DFT results

Ga₂NCl (space group P6̄m2) | r2SCAN+rVV10 | average electron effective mass: 0.63 mₑ
ordered W₀.₇₅Mo₀.₂₅Se₂ (space group Imm2) | PBE+D3(BJ) | calculated energy band gap: 0.8 eV